(100)-oriented TiN with a clean surface, etch step *Ti + *NH2 + HCl(g) → *Ti-Cl + NH3(g) (HCl turning NH2 into NH3; once the site has reacted with 2 HCl), A = 1.16 nm² per surface cell by r2SCAN+rVV10 → length of the new Ti-Cl bond in the product 2.34 Å
bare anatase TiO2(101), etch step *Ti + *OH + HCl(g) → *Ti-Cl + H2O(g) (HCl turning OH into H2O; once the site has reacted with 1 HCl), A = 1.16 nm² per surface cell by r2SCAN+rVV10 → length of the new Ti-Cl bond in the product 2.34 Å
bare tetragonal SrTiO3(001), TiO2-ended, etch step *Ti + *OH + HCl(g) → *Ti-Cl + H2O(g) (HCl turning OH into H2O, with its Cl going to Ti; once the site has reacted with 1 HCl), 1.21 nm² cell by r2SCAN+rVV10 → length of the new Ti-Cl bond in the product 2.24 Å